Calculated properties

Compound  Symmetry  System  Theory  Remark  Lowest principal value of the migration dipole tensor, P_saddle − ⟨P_ground⟩ with the ground state averaged over its orientations (positive when it dilates the lattice) [eV]  Intermediate principal value of the saddle-point elastic dipole tensor relative to the orientation-averaged ground state (positive = expansive) [eV]  Highest principal value of the activation elastic dipole tensor (saddle point minus orientation-averaged ground state, positive for expansion) [eV]
bixbyite In2O3  -  indium-vacancy-assisted migration of indium-site lanthanum, path: the lowest for long-range travel, charge -3  hybrid DFT (HSE06)  a rival form or path lies close; not checked against measurements  -2.5  4.6  10.9
diamond cubic Si  Fd-3m, no. 227  silicon-vacancy-assisted migration of silicon-site gallium, path: the lowest for long-range travel, charge -1  hybrid DFT (HSE06)  the same calculation in r2SCAN missed its lab check  -20.3  -3.8  -1.5
α-Ge  -  interstitial vanadium diffusion, path: the lowest for long-range travel, charge +2  DFT (r2SCAN)  this method missed its lab check  3.2  3.2  5.9
monoclinic ZrO2  P21/c, no. 14  interstitial sodium (Na_i) diffusion, path: the lowest for long-range travel within one plane, charge +1  DFT (r2SCAN)  a rival form or path lies close; not checked against measurements  -3.3  12.3  17.1
α-quartz GeO2  -  interstitial arsenic (As_i) diffusion, path: the lowest for long-range travel along one line, charge +3  DFT (r2SCAN)  a rival form or path lies close; not checked against measurements  -7.0  0.0  2.7
zinc blende SiGe  F-43m, no. 216  interstitial zinc (Zn_i) diffusion, an ordered alloy, path: the lowest for long-range travel, charge +2  DFT (r2SCAN)  a rival form or path lies close; not checked against measurements  0.9  2.4  2.4
W  Im-3m, no. 229  migration of the tungsten vacancy, path: a nearest-neighbour hop  DFT (r2SCAN)  a loosely converged saddle; the same calculation in PBEsol missed its lab check  -4.7  4.6  4.6
zinc-blende GaAs  F-43m  P migration by the interstitial mechanism, path: the lowest for long-range travel, charge -1  DFT-PBEsol  the same calculation in r2SCAN missed its lab check  -4.7  3.8  5.1